Simulation summary

When NaLiMgCoF6 (R3) is calculated with HSE, the net magnetization is 0.30 μB per atom. When the (110) surface of CaAgGa4 (C2/m) (15.3 Å film) is calculated with PET-OMAD-S (machine-learned potential), the surface energy is 0.71 J m-2. We ran GGA-PBEsol on Ge_Al in rhombohedral scandium vanadium aluminum oxide (Sc2VAlO6) (#146) (1 in 4) and found that its energy of substitution is 4.28 eV. When monoclinic ordered In0.125Ga0.875As (#6) is calculated with r2SCAN+D3(BJ), the computed widest DOS gap near the Fermi level EF is 0.639 eV and the computed E_LUMO − E_HOMO is 0.639 eV.